| formula | space group | theory | result |
|---|---|---|---|
| GdZnAsO | P4/nmm | r2SCAN + spin-orbit coupling | magnetocrystalline anisotropy constant -0.29 MJ/m³; MAE -0.12 meV per magnetic atom |
| tetragonal zirconium vanadium antimonide (Zr$_{5}$VSb$_{2}$) | I4/mcm, No. 140 | r2SCAN + spin-orbit coupling | magnetocrystalline anisotropy constant 0.075 MJ/m³; MAE 0.081 meV per magnetic atom |
| monoclinic Hf-Fe-Zn compound HfFe$_{3}$Zn$_{9}$ | C2/m, No. 12 | r2SCAN + spin-orbit coupling | magnetocrystalline anisotropy constant 0.65 MJ/m³; MAE 0.25 meV per magnetic atom |
| Rh2MnIn | P4/mmm | r2SCAN + spin-orbit coupling | magnetocrystalline anisotropy constant -0.30 MJ/m³; MAE -0.12 meV per magnetic atom |
| Gadox (gadolinium oxysulphide) | - | r2SCAN + spin-orbit coupling | magnetocrystalline anisotropy constant 0.018 MJ/m³; MAE 0.0047 meV per magnetic atom |
| cubic Ti-Co-Rh-Zn compound TiCoRhZn | F-43m, No. 216 | r2SCAN + spin-orbit coupling | magnetocrystalline anisotropy constant -0.46 MJ/m³; MAE -0.15 meV per magnetic atom |
| tetragonal copper manganese selenide (CuMnSe$_{2}$) | P-42m, No. 111 | r2SCAN + spin-orbit coupling | magnetocrystalline anisotropy constant 0.59 MJ/m³; MAE 0.33 meV per magnetic atom; μ₀H_a 2.9 T; dimensionless magnetic hardness (κ) 1.66; theoretical limit of the magnetic energy product (BH)_max 54 kJ/m³ |
| Sc4CoPd3 | P4/mmm | r2SCAN + spin-orbit coupling | magnetocrystalline anisotropy constant 0.00 MJ/m³; MAE 0.00 meV per magnetic atom |
| orthorhombic Hf-Ti-Al compound HfTi$_{4}$Al | Cmmm, No. 65 | r2SCAN + spin-orbit coupling | magnetocrystalline anisotropy constant 0.31 MJ/m³; MAE 0.10 meV per magnetic atom |
| Fe2AlSi | P4/mmm | r2SCAN + spin-orbit coupling | magnetocrystalline anisotropy constant -0.023 MJ/m³; MAE -0.0030 meV per magnetic atom |
| orthorhombic Mo-Cr compound Mo$_{5}$Cr$_{3}$ | Cmmm, No. 65 | r2SCAN + spin-orbit coupling | magnetocrystalline anisotropy constant 0.069 MJ/m³; MAE 0.0070 meV per magnetic atom |
| trigonal lithium manganese oxide (Li$_{2}$MnO$_{2}$) | P-3m1, No. 164 | r2SCAN + spin-orbit coupling | magnetocrystalline anisotropy constant 0.050 MJ/m³; MAE 0.014 meV per magnetic atom |
| cubic chromium cobalt nitride (Cr$_{3}$Co$_{2}$N) | P4$_{1}$32, No. 213 | r2SCAN + spin-orbit coupling | magnetocrystalline anisotropy constant 0.23 MJ/m³; MAE 0.019 meV per magnetic atom; μ₀H_a 0.63 T; dimensionless magnetic hardness (κ) 0.59; theoretical limit of the magnetic energy product (BH)_max 170 kJ/m³ |
| cubic Co-Ir-Ga compound CoIrGa$_{2}$ | Fm-3m, No. 225 | r2SCAN + spin-orbit coupling | magnetocrystalline anisotropy constant -7.12 MJ/m³; MAE -2.3 meV per magnetic atom |
| orthorhombic rubidium iron zirconium sulfide (RbFeZrS$_{3}$) | Cmcm, No. 63 | r2SCAN + spin-orbit coupling | magnetocrystalline anisotropy constant 0.13 MJ/m³; MAE 0.11 meV per magnetic atom; μ₀H_a 1.3 T; dimensionless magnetic hardness (κ) 1.58; theoretical limit of the magnetic energy product (BH)_max 13 kJ/m³ |
| orthorhombic yttrium tantalum chromium carbide (YTa$_{2}$CrC$_{4}$) | Cmcm, No. 63 | r2SCAN + spin-orbit coupling | magnetocrystalline anisotropy constant 0.022 MJ/m³; MAE 0.013 meV per magnetic atom |
| hexagonal zirconium chromium arsenide (ZrCrAs) | P-62m, No. 189 | r2SCAN + spin-orbit coupling | magnetocrystalline anisotropy constant -0.039 MJ/m³; MAE -0.012 meV per magnetic atom |
| monoclinic Ca$_{2}$Co$_{2}$NP$_{2}$ | C2/m, No. 12 | r2SCAN + spin-orbit coupling | magnetocrystalline anisotropy constant 0.33 MJ/m³; MAE 0.11 meV per magnetic atom |
| orthorhombic lithium molybdenum bromide (Li$_{5}$MoBr$_{8}$) | Cmmm, No. 65 | r2SCAN + spin-orbit coupling | magnetocrystalline anisotropy constant 0.0037 MJ/m³; MAE 0.0076 meV per magnetic atom |
| YMnRu | Imma | r2SCAN + spin-orbit coupling | magnetocrystalline anisotropy constant 2.54 MJ/m³; MAE 0.86 meV per magnetic atom |
| tetragonal Fe-Co-Ni compound Fe$_{2}$Co$_{2}$Ni | I4/mmm, No. 139 | r2SCAN + spin-orbit coupling | magnetocrystalline anisotropy constant 0.52 MJ/m³; MAE 0.037 meV per magnetic atom; μ₀H_a 0.60 T; dimensionless magnetic hardness (κ) 0.37; theoretical limit of the magnetic energy product (BH)_max 751 kJ/m³ |
| trigonal sodium chromium hydride (Na$_{3}$Cr$_{2}$H$_{9}$) | P-3m1, No. 164 | r2SCAN + spin-orbit coupling | magnetocrystalline anisotropy constant -0.018 MJ/m³; MAE -0.0082 meV per magnetic atom |
| Co2Pd | P-3m1 | r2SCAN + spin-orbit coupling | magnetocrystalline anisotropy constant 0.27 MJ/m³; MAE 0.031 meV per magnetic atom; μ₀H_a 0.53 T; dimensionless magnetic hardness (κ) 0.45; theoretical limit of the magnetic energy product (BH)_max 318 kJ/m³ |
| cubic V-Al-Sn compound V$_{6}$AlSn | Pm-3, No. 200 | r2SCAN + spin-orbit coupling | magnetocrystalline anisotropy constant -0.091 MJ/m³; MAE -0.011 meV per magnetic atom |